Relaxed structures from a DFT study of interstitial B near the interface of SiO2 on Si3N4

They can include metastable forms and reference structures, such as a clean host or a free molecule. Learned potentials proposed many of the starting structures, and made any amorphous part.

A periodic cell (BH11N81O75Si97, charge -1), relaxed in r2SCAN:
265
Lattice="11.3 0 0 0 11.3 0 0.0291 0.0511 25.4063" pbc="T T T"
O 0.718 3.422 0.207
O 6.315 10.152 0.173
Si 9.218 2.035 0.329
N 1.805 6.471 0.324
Si 6.888 8.637 0.259
Si 3.225 9.723 0.312
O 10.516 10.579 0.25
O 8.989 5.9 0.38
N 10.723 7.851 0.41
Si 1.292 1.841 0.795
O 5.019 5.913 0.783
N 4.195 8.359 0.826
N 1.676 9.269 0.852
Si 6.13 4.765 1.084
N 3.781 11.117 1.116
N 8.189 3.035 1.307
Si 3.442 3.747 1.319
Si 5.508 10.904 1.319
Si 10.009 6.617 1.41
N 6.226 1.035 1.676
O 2.614 2.433 1.733
N 5.074 3.511 1.733
N 9.133 0.755 1.751
N 6.633 7.964 1.836
Si 10.61 11.215 1.785
Si 1.52 6.103 1.933
N 11.188 5.497 1.996
N 0.627 1.002 2.178
Si 7.74 1.556 2.158
N 2.71 4.938 2.309
N 7.111 5.274 2.433
Si 5.031 8.409 2.382
Si 1.274 9.206 2.545
Si 5.489 2.164 2.756
Si 8.019 3.863 2.785
N 10.976 9.843 2.785
N 5.201 10.037 2.838
Si 7.395 6.912 2.95
N 9.148 7.113 2.901
H 10.241 9.149 2.881
Si 3.752 11.011 2.904
N 1.454 7.545 3.044
N 7.045 2.547 3.48
Si 10.966 4.623 3.453
H 3.645 6.834 3.451
N 2.356 10.19 3.5
N 4.306 1.242 3.68
N 9.475 3.851 3.728
N 4.394 7.469 3.685
Si 0.7 1.722 3.771
N 0.861 3.452 3.76
Si 2.376 4.236 3.823
H 9.709 1.862 4.052
N 10.455 1.299 4.427
Si 9.656 6.731 4.536
N 11.156 6.007 4.645
N 6.82 7.373 4.585
N 2.416 5.673 4.71
Si 1.34 6.924 4.691
N 1.928 1.157 4.905
N 3.425 3.525 4.985
Si 3.496 1.861 5.109
N 8.448 5.559 5.136
Si 1.865 10.734 5.075
H 7.404 2.474 5.199
Si 5.235 7.203 5.152
Si 9.027 4.014 5.444
N 0.304 10.411 5.663
Si 10.271 0.329 5.757
Si 3.296 4.986 5.941
Si 7.781 6.847 5.926
N 9.256 7.792 5.851
N 8.055 2.715 5.969
N 4.856 5.667 6.026
N 1.846 7.702 6.194
N 3.052 10.154 6.227
H 10.882 4.957 6.338
N 8.908 10.7 6.274
H 5.536 10.688 6.417
N 5.052 8.281 6.548
N 10.191 4.274 6.634
N 4.149 1.544 6.701
Si 3.339 8.532 6.777
Si 9.281 9.099 6.887
Si 4.261 11.139 6.963
N 10.727 0.866 7.302
N 2.268 5.171 7.364
Si 5.781 5.278 7.434
N 6.993 6.562 7.406
Si 0.345 10.65 7.363
Si 7.459 2.499 7.55
N 6.051 3.55 7.662
Si 1.816 6.798 7.721
Si 7.972 10.91 7.746
Si 6.315 8.147 7.846
N 7.683 9.176 7.75
N 6.787 0.879 7.925
N 10.748 9.302 7.953
Si 4.661 2.555 8.091
N 1.618 0.209 8.152
Si 10.248 3.799 8.232
N 0.582 3.161 8.287
N 3.151 7.698 8.316
Si 0.52 1.498 8.406
N 8.918 2.728 8.514
Si 1.951 4.072 8.629
N 4.207 10.845 8.698
N 3.26 3.101 8.898
N 4.889 5.552 8.854
N 0.575 6.961 8.936
Si 5.652 0.377 9.236
N 8.868 11.182 9.194
Si 0.231 8.615 9.294
Si 4.279 7.027 9.435
Si 2.588 10.969 9.434
N 5.602 8.158 9.465
Si 9.397 1.48 9.595
N 10.211 4.869 9.578
H 5.263 4.996 9.615
N 5.087 1.863 9.72
N 1.689 9.549 9.875
N 11.079 1.277 9.978
H 9.356 4.846 10.114
N 1.697 4.84 10.166
Si 0.235 5.75 10.195
N 6.458 10.66 10.307
Si 3.558 2.3 10.425
N 2.406 0.993 10.68
Si 8.044 11.194 10.68
Si 5.856 9.149 10.842
N 10.889 8.694 10.888
N 8.43 1.595 10.994
N 3.847 6.505 11.036
H 8.781 7.056 11.042
Si 0.644 0.87 11.378
Si 2.912 5.029 11.353
Si 1.159 9.22 11.467
N 3.65 3.48 11.727
N 11.153 6.258 11.837
Si 9.962 7.549 11.763
O 7.031 8.754 11.934
N 4.458 9.188 11.919
N 8.698 10.769 12.24
Si 3.751 7.651 12.317
N 0.932 10.681 12.287
N 2.021 8.022 12.41
Si 9.073 1.184 12.503
N 10.778 1.609 12.613
O 2.218 5.42 12.785
O 5.589 4.746 12.935
Si 1.135 6.618 12.937
Si 7.428 9.952 13.005
N 6.078 11.08 13.044
Si 4.505 3.547 13.271
N 9.612 8.171 13.32
Si 4.605 10.254 13.324
H 10.176 8.994 13.513
O 3.253 11.129 13.537
O 5.39 2.256 13.624
O 8.029 1.653 13.686
N 4.652 7.066 13.753
Si 1.69 10.747 13.808
Si 6.003 5.973 13.908
O 7.454 6.761 13.884
Si 6.497 1.159 13.973
Si 0.106 1.891 14.155
O 1.161 3.105 14.248
O 0.822 6.877 14.521
Si 8.411 7.95 14.517
O 0.928 0.579 14.635
O 3.58 3.758 14.638
O 1.495 9.428 14.694
N 7.569 9.452 14.653
N 4.849 9.559 14.913
O 10.237 2.133 15.223
Si 4.516 7.928 15.247
O 6.196 5.17 15.315
O 6.391 0.54 15.487
Si 2.236 3.3 15.463
Si 1.52 8.015 15.464
Si 6.293 10.198 15.647
O 3.045 7.629 15.826
O 9.114 7.761 15.957
O 2.439 1.873 16.267
O 5.628 7.405 16.335
O 1.523 4.356 16.527
Si 6.323 5.97 16.712
Si 10.249 1.954 16.824
O 10.486 5.77 16.811
O 0.824 8.217 16.899
O 8.773 1.479 17.204
Si 9.298 6.782 17.229
O 0.114 0.951 17.291
O 7.816 6.1 17.333
O 6.198 9.962 17.259
Si 1.722 0.879 17.395
Si 0.177 4.656 17.443
O 1.994 10.552 17.48
O 10.557 3.343 17.55
O 5.457 5.118 17.733
Si 1.247 9.231 18.112
O 4.703 2.775 18.376
O 7.294 3.251 18.544
Si 7.992 1.788 18.577
O 9.671 7.502 18.641
Si 5.869 10.761 18.642
Si 5.815 3.903 18.727
O 11.123 9.688 18.742
O 4.407 0.139 18.755
O 6.857 0.702 18.763
O 2.296 1.536 18.76
O 0.443 5.111 18.956
Si 3.866 1.621 19.156
O 2.137 8.379 19.195
Si 10.006 8.821 19.544
O 9.059 1.563 19.76
O 8.597 9.57 19.78
O 6.073 9.832 19.958
O 5.797 4.625 20.163
O 3.88 6.535 20.224
O 2.115 3.921 20.427
Si 0.86 4.929 20.511
Si 2.554 7.451 20.49
O 4.006 2.075 20.695
O 1.353 6.43 20.93
Si 7.416 9.842 20.877
O 10.645 8.667 21.035
Si 4.892 5.592 21.102
Si 9.056 0.956 21.263
Si 3.18 3.258 21.455
O 10.957 4.296 21.452
O 7.731 11.322 21.513
O 10.312 11.28 21.519
O 2.939 8.439 21.722
O 4.099 4.491 21.994
O 5.842 6.537 21.978
O 7.308 8.717 22.028
O 9.184 2.301 22.146
Si 10.885 9.889 22.116
O 1.157 10.218 22.337
O 2.412 2.522 22.605
Si 10.192 3.465 22.646
Si 6.836 7.414 22.898
Si 2.232 9.184 22.965
O 8.121 6.51 23.295
O 1.635 4.717 23.533
O 10.137 9.411 23.458
O 11.299 2.635 23.577
O 9.321 4.362 23.655
O 1.296 8.128 23.773
Si 1.662 3.028 23.961
O 3.729 6.58 24
O 3.258 9.804 24.062
Si 8.332 5.37 24.444
N 6.131 7.805 24.403
Si 2.578 5.546 24.542
H 8.405 1.456 24.681
O 2.231 1.721 24.815
O 6.923 4.757 25.002
Si 9.969 9.256 25.062
B 11.02 2.449 25.153
O 3.332 4.225 25.167
Si 4.736 7.172 25.151
O 8.451 8.877 25.334
Si 1.08 7.984 25.369

A periodic cell (BH11N81O75Si97, charge -1), relaxed in r2SCAN:
265
Lattice="11.3 0 0 0 11.3 0 0.0291 0.0511 25.4063" pbc="T T T"
O 1.006 3.761 0.12
O 6.152 10.185 0.109
Si 6.83 8.692 0.233
O 8.883 5.954 0.328
N 1.761 6.478 0.293
Si 3.112 9.647 0.281
O 10.386 10.679 0.253
N 10.639 7.87 0.367
B 11.112 4.036 0.666
O 5.02 6.015 0.808
N 4.15 8.392 0.822
N 1.575 9.256 0.812
Si 9.973 2.488 0.883
Si 2.052 1.151 0.977
Si 6.096 4.841 1.097
N 3.487 11.188 1.102
Si 5.376 11.004 1.225
Si 3.461 3.856 1.259
N 8.344 2.846 1.404
Si 9.922 6.634 1.353
N 6.082 1.144 1.508
O 2.893 2.382 1.567
N 11.122 5.328 1.747
Si 10.483 0.054 1.773
N 5.059 3.633 1.774
N 6.631 8.003 1.825
Si 1.481 6.108 1.909
Si 7.661 1.445 2.111
N 0.855 0.815 2.155
N 8.758 0.173 2.312
N 2.595 4.886 2.288
N 7.145 5.249 2.408
Si 5.024 8.424 2.355
Si 1.187 9.197 2.525
Si 5.41 2.212 2.703
N 10.936 9.886 2.731
N 5.126 10.101 2.693
Si 7.939 3.772 2.822
Si 10.815 3.826 2.776
Si 7.42 6.901 2.925
N 9.174 7.1 2.863
H 10.195 9.216 2.907
H 8.463 10.737 2.949
N 1.401 7.515 2.979
Si 3.7 10.984 2.997
N 6.938 2.479 3.441
H 3.542 7.025 3.496
N 2.359 10.072 3.541
N 4.263 1.239 3.655
Si 0.803 1.582 3.748
N 0.874 3.309 3.678
N 9.414 3.75 3.719
N 4.394 7.534 3.684
Si 2.276 4.256 3.847
H 9.803 1.851 4.094
N 10.531 1.198 4.353
Si 9.738 6.732 4.52
N 6.818 7.336 4.53
N 2.455 5.709 4.677
Si 1.353 6.961 4.714
N 11.219 6.2 4.822
N 1.974 1.068 4.925
N 3.348 3.515 4.983
Si 3.496 1.859 5.129
N 8.501 5.558 5.08
Si 5.251 7.195 5.138
Si 1.901 10.648 5.124
H 7.448 2.474 5.197
Si 9.102 4.03 5.416
Si 10.319 0.291 5.735
N 0.332 10.352 5.678
N 9.194 7.843 5.784
N 8.112 2.725 5.945
Si 3.309 4.999 5.916
Si 7.807 6.833 5.869
N 4.883 5.653 5.997
H 10.901 5.031 6.249
N 1.978 7.728 6.194
N 3.129 10.151 6.24
N 8.937 10.704 6.266
H 5.593 10.698 6.42
N 5.123 8.274 6.541
N 10.267 4.293 6.59
N 4.196 1.554 6.691
Si 3.426 8.533 6.804
Si 9.289 9.089 6.87
Si 4.319 11.152 6.968
N 10.774 0.867 7.267
N 2.316 5.188 7.356
Si 5.82 5.277 7.41
N 7.036 6.551 7.364
Si 0.361 10.636 7.376
Si 7.513 2.508 7.529
N 6.099 3.553 7.638
Si 1.881 6.819 7.713
Si 8.017 10.918 7.749
Si 6.378 8.135 7.841
N 7.723 9.188 7.768
N 6.832 0.891 7.92
N 10.756 9.293 7.957
N 1.649 0.199 8.14
Si 4.713 2.568 8.088
Si 10.308 3.82 8.186
N 0.635 3.162 8.258
N 3.22 7.703 8.338
Si 0.559 1.501 8.382
N 8.974 2.743 8.489
Si 1.997 4.08 8.611
N 4.251 10.857 8.697
N 4.946 5.547 8.842
N 3.305 3.106 8.885
N 0.633 6.971 8.925
Si 5.7 0.387 9.237
N 8.915 11.203 9.19
Si 0.257 8.613 9.29
Si 4.343 7.017 9.442
Si 2.623 10.97 9.426
N 10.26 4.887 9.539
N 5.669 8.144 9.464
Si 9.436 1.505 9.59
H 5.328 4.984 9.594
N 5.133 1.874 9.716
N 1.717 9.555 9.865
N 11.12 1.293 9.96
H 9.415 4.823 10.088
N 1.74 4.843 10.153
Si 0.281 5.758 10.176
N 6.505 10.664 10.303
Si 3.596 2.303 10.415
N 2.445 0.996 10.665
Si 8.09 11.203 10.677
Si 5.909 9.146 10.836
N 10.922 8.692 10.887
N 8.47 1.608 10.991
N 3.901 6.493 11.037
H 8.813 7.052 11.04
Si 2.952 5.026 11.345
Si 0.68 0.875 11.363
Si 1.194 9.22 11.458
N 3.682 3.475 11.721
N 11.189 6.256 11.823
Si 9.993 7.545 11.761
O 7.08 8.757 11.934
N 4.504 9.179 11.906
N 8.735 10.778 12.241
Si 3.79 7.645 12.31
N 0.969 10.686 12.273
N 2.06 8.019 12.393
Si 9.109 1.193 12.501
N 10.816 1.613 12.602
O 2.252 5.417 12.776
O 5.618 4.739 12.937
Si 1.172 6.617 12.923
Si 7.47 9.952 13.01
N 6.116 11.073 13.041
Si 4.535 3.539 13.267
N 9.632 8.164 13.322
Si 4.641 10.247 13.31
H 10.212 8.971 13.53
O 3.294 11.133 13.515
O 5.421 2.247 13.611
O 8.06 1.655 13.684
N 4.673 7.057 13.756
Si 1.731 10.754 13.793
Si 6.025 5.965 13.913
O 7.472 6.755 13.886
Si 6.529 1.154 13.967
Si 0.142 1.891 14.146
O 1.199 3.102 14.238
O 0.851 6.885 14.505
Si 8.43 7.941 14.523
O 0.967 0.58 14.625
O 3.614 3.743 14.637
O 1.544 9.431 14.673
N 7.593 9.448 14.665
N 4.869 9.548 14.898
O 10.268 2.138 15.208
Si 4.535 7.92 15.249
O 6.216 5.16 15.32
O 6.412 0.538 15.482
Si 2.265 3.297 15.461
Si 1.545 8.023 15.452
Si 6.295 10.198 15.649
O 3.064 7.629 15.834
O 9.13 7.73 15.962
O 2.45 1.88 16.289
O 5.645 7.392 16.341
O 1.556 4.367 16.505
Si 6.333 5.951 16.723
Si 10.258 1.966 16.81
O 10.53 5.777 16.872
O 0.823 8.246 16.871
O 8.765 1.525 17.173
Si 9.311 6.766 17.247
O 0.11 0.945 17.278
O 7.828 6.079 17.346
O 6.12 9.981 17.26
Si 1.718 0.896 17.415
O 10.59 3.346 17.541
Si 0.233 4.645 17.457
O 1.999 10.569 17.504
O 5.456 5.092 17.733
Si 1.231 9.244 18.101
Si 7.978 1.791 18.552
O 4.652 2.811 18.561
O 7.27 3.249 18.565
Si 5.819 10.787 18.649
O 6.842 0.702 18.716
O 9.665 7.502 18.657
O 11.103 9.695 18.728
O 2.247 1.565 18.794
Si 5.807 3.921 18.782
O 4.374 0.183 18.852
O 0.6 5.029 18.963
O 2.099 8.371 19.182
Si 3.789 1.643 19.291
Si 9.989 8.836 19.54
O 9.05 1.538 19.723
O 8.573 9.578 19.761
O 6.046 9.837 19.947
O 5.831 4.694 20.192
O 3.811 6.499 20.193
Si 2.499 7.431 20.47
Si 0.773 4.92 20.579
O 1.894 3.778 20.779
O 3.835 2.029 20.854
O 1.298 6.431 20.932
Si 7.393 9.85 20.855
O 10.616 8.707 21.039
Si 4.843 5.604 21.096
Si 9.01 0.982 21.245
O 10.696 4.465 21.349
O 7.694 11.33 21.492
O 10.277 11.326 21.528
Si 3.105 3.228 21.705
O 2.902 8.43 21.696
O 4.084 4.498 21.995
O 5.729 6.617 21.969
O 7.292 8.73 22.017
O 9.054 2.342 22.102
Si 10.854 9.936 22.109
O 1.135 10.242 22.316
Si 10.101 3.509 22.56
Si 6.773 7.44 22.871
Si 2.18 9.173 22.925
O 2.658 2.537 23.065
O 11.305 2.72 23.255
O 8.009 6.472 23.259
O 1.617 4.768 23.434
O 10.127 9.463 23.464
O 9.247 4.342 23.651
O 1.235 8.13 23.733
Si 1.401 2.995 24.036
O 3.678 6.645 23.984
O 3.197 9.799 24.049
Si 8.252 5.344 24.408
N 6.088 7.846 24.387
Si 2.541 5.547 24.476
O 1.576 1.487 24.912
O 6.881 4.703 25.04
O 3.457 4.343 25.125
Si 4.692 7.209 25.119
Si 9.912 9.333 25.062
Si 0.995 7.961 25.32
O 8.375 8.996 25.293

A periodic cell (BH11N81O75Si97, charge -1), relaxed in r2SCAN:
265
Lattice="11.3 0 0 0 11.3 0 0.0291 0.0511 25.4063" pbc="T T T"
O 8.504 6.423 0.095
O 6.049 10.101 0.063
N 10.521 8.149 0.197
Si 6.849 8.681 0.18
Si 3.187 9.683 0.329
O 10.606 10.804 0.255
N 1.372 6.356 0.4
Si 9.585 2.212 0.647
O 5.069 5.867 0.729
O 11.058 2.852 0.845
N 4.114 8.285 0.87
N 1.643 9.212 0.897
Si 6.195 4.726 1.022
B 11.243 5.672 0.962
Si 1.172 2.022 1.064
Si 9.765 6.854 1.054
N 3.718 11.127 1.106
N 8.307 3.095 1.304
Si 3.547 3.848 1.325
Si 5.458 10.915 1.285
N 6.302 0.991 1.632
N 5.148 3.438 1.627
O 2.532 2.637 1.704
N 9.265 0.854 1.831
N 6.63 7.995 1.775
Si 10.664 11.175 1.887
Si 7.791 1.587 2.109
Si 1.732 6.125 2.136
N 0.732 0.898 2.246
N 0.372 5.068 2.153
N 3.018 5.03 2.416
N 7.146 5.264 2.376
Si 5.035 8.411 2.387
Si 1.29 9.174 2.604
Si 5.542 2.134 2.714
Si 8.086 3.894 2.827
N 9.156 7.11 2.764
N 10.967 9.766 2.8
N 5.182 10.049 2.8
Si 7.396 6.924 2.892
H 10.229 9.078 2.903
Si 3.73 11.01 2.898
N 1.487 7.534 3.131
N 7.086 2.549 3.421
H 3.812 6.718 3.445
N 2.377 10.154 3.518
N 4.313 1.264 3.606
Si 11.102 4.486 3.61
N 4.429 7.477 3.703
N 9.565 3.774 3.751
Si 0.799 1.633 3.9
N 1.011 3.337 3.927
Si 2.502 4.199 3.875
H 9.823 1.859 4.141
Si 9.68 6.702 4.406
N 10.534 1.218 4.46
N 6.863 7.371 4.536
N 11.177 5.975 4.622
N 2.431 5.622 4.762
Si 1.369 6.882 4.788
N 2.047 1.071 4.95
N 3.555 3.502 5.021
N 8.459 5.525 5.002
Si 3.594 1.833 5.132
Si 1.95 10.655 5.139
H 7.498 2.397 5.213
Si 5.296 7.2 5.169
Si 9.059 4.014 5.47
N 0.38 10.352 5.68
Si 10.344 0.261 5.809
N 9.318 7.748 5.76
Si 7.843 6.819 5.864
N 8.151 2.663 5.958
Si 3.365 4.967 5.991
N 4.921 5.656 6.015
N 1.895 7.662 6.248
N 3.152 10.078 6.223
H 5.642 10.661 6.234
N 8.983 10.627 6.271
H 10.684 5.201 6.512
N 5.133 8.25 6.567
N 4.271 1.48 6.669
N 10.114 4.393 6.722
Si 3.419 8.479 6.827
Si 9.364 9.023 6.865
Si 4.407 11.065 6.903
N 10.793 0.795 7.34
N 2.341 5.133 7.39
Si 5.872 5.228 7.414
N 7.083 6.513 7.35
Si 0.415 10.588 7.401
Si 7.545 2.428 7.553
N 6.139 3.503 7.6
N 7.781 9.099 7.744
Si 1.879 6.748 7.779
Si 8.082 10.84 7.774
N 6.887 0.799 7.88
Si 6.408 8.089 7.864
N 10.815 9.216 7.931
N 1.693 0.154 8.149
Si 4.745 2.519 8.067
N 0.634 3.109 8.211
Si 10.298 3.745 8.266
N 3.233 7.635 8.337
Si 0.584 1.439 8.468
N 8.993 2.646 8.512
Si 2.003 4.001 8.63
N 4.34 10.741 8.603
N 4.997 5.5 8.841
N 3.339 3.055 8.867
N 0.615 6.902 8.946
Si 5.732 0.319 9.191
N 8.954 11.112 9.227
Si 0.287 8.567 9.31
Si 4.368 6.959 9.45
Si 2.707 10.898 9.411
N 5.687 8.088 9.471
N 5.218 1.835 9.643
N 10.251 4.808 9.609
H 5.333 4.908 9.592
Si 9.472 1.424 9.652
N 1.741 9.492 9.86
N 11.151 1.293 10.03
N 1.734 4.786 10.15
H 9.455 4.678 10.216
Si 0.273 5.696 10.211
N 6.503 10.601 10.283
Si 3.678 2.209 10.393
N 2.704 0.837 10.594
Si 8.075 11.142 10.691
Si 5.871 9.114 10.843
N 10.91 8.677 10.879
N 8.401 1.546 10.974
N 3.884 6.46 11.027
H 8.804 7.037 11.029
Si 2.946 4.975 11.336
Si 1.163 9.271 11.467
Si 0.731 1.116 11.555
N 3.711 3.444 11.68
N 11.172 6.235 11.83
Si 9.98 7.535 11.756
N 4.447 9.164 11.886
O 7.008 8.716 11.965
Si 3.742 7.628 12.293
N 0.899 10.72 12.275
N 8.641 10.753 12.281
N 2.029 8.019 12.397
Si 8.958 1.185 12.542
N 10.569 1.639 12.693
O 2.242 5.406 12.755
Si 1.158 6.608 12.916
O 5.592 4.702 12.977
Si 7.366 9.943 13.016
N 6.015 11.062 13.034
Si 4.465 3.528 13.265
N 9.6 8.153 13.316
Si 4.536 10.248 13.294
H 10.143 8.996 13.492
O 3.211 11.136 13.552
O 7.89 1.675 13.692
O 5.265 2.208 13.673
N 4.633 7.043 13.746
Si 1.626 10.809 13.792
Si 5.982 5.952 13.926
O 7.439 6.731 13.908
Si 6.395 1.134 13.984
Si 0.029 1.945 14.135
O 1.076 3.176 14.246
O 0.814 6.876 14.496
Si 8.386 7.945 14.505
O 3.525 3.791 14.617
O 0.85 0.622 14.652
N 7.513 9.431 14.66
O 1.444 9.466 14.678
N 4.789 9.548 14.888
Si 4.465 7.925 15.22
O 10.209 2.262 15.259
Si 2.171 3.346 15.423
O 6.154 5.182 15.361
Si 1.482 8.047 15.42
O 6.314 0.51 15.498
Si 6.222 10.171 15.636
O 2.997 7.643 15.815
O 9.076 7.784 15.963
O 2.362 1.927 16.258
O 5.587 7.449 16.327
O 1.495 4.416 16.507
Si 6.275 6.027 16.725
Si 10.194 2.045 16.833
O 10.425 5.791 16.825
O 0.764 8.245 16.856
O 8.684 1.627 17.172
Si 9.249 6.814 17.235
Si 1.619 0.931 17.35
O 11.31 0.98 17.299
O 6.107 9.973 17.265
Si 0.163 4.702 17.421
O 7.761 6.151 17.37
O 1.913 10.606 17.453
O 10.567 3.385 17.636
O 5.375 5.236 17.773
Si 1.133 9.295 18.043
O 4.584 2.868 18.341
Si 7.885 1.888 18.531
O 7.169 3.34 18.563
O 10.999 9.765 18.649
Si 5.784 10.83 18.603
O 4.326 0.222 18.728
O 6.78 0.768 18.712
O 2.185 1.59 18.733
Si 5.693 3.988 18.723
O 9.632 7.535 18.66
O 0.518 5.207 18.909
Si 3.753 1.696 19.096
O 1.959 8.462 19.2
Si 9.929 8.9 19.5
O 8.953 1.673 19.715
O 8.501 9.608 19.747
O 5.98 9.941 19.955
O 3.657 6.556 20.109
O 5.624 4.674 20.188
Si 0.658 5.022 20.499
Si 2.376 7.509 20.454
O 3.872 2.175 20.641
O 1.76 3.85 20.689
Si 7.336 9.91 20.843
Si 4.673 5.673 21.029
O 1.2 6.491 20.975
O 10.598 8.864 21.002
Si 8.957 1.095 21.215
O 10.602 4.563 21.314
O 10.313 0.229 21.425
O 7.709 0.067 21.504
Si 3.051 3.286 21.475
O 2.82 8.456 21.711
O 5.504 6.719 21.913
O 3.867 4.609 21.964
O 7.192 8.768 21.989
Si 10.839 10.123 22.027
O 8.911 2.466 22.092
O 1.116 10.313 22.372
Si 10.002 3.604 22.509
O 2.585 2.472 22.766
Si 6.649 7.448 22.774
O 7.839 6.361 22.977
Si 2.148 9.209 22.964
O 11.209 2.685 23.069
O 10.007 9.793 23.366
Si 1.363 2.922 23.687
O 9.34 4.464 23.727
O 1.377 4.614 23.727
O 1.227 8.149 23.792
O 3.185 9.793 24.082
O 3.503 6.617 24.157
Si 8.169 5.446 24.282
N 6.075 7.786 24.358
Si 2.397 5.506 24.607
H 9.377 1.811 24.686
O 1.581 1.887 24.916
O 6.905 4.636 24.923
Si 9.871 9.607 24.954
O 3.263 4.287 25.211
Si 4.698 7.151 25.166
O 8.331 9.324 25.279
Si 0.899 8.064 25.369
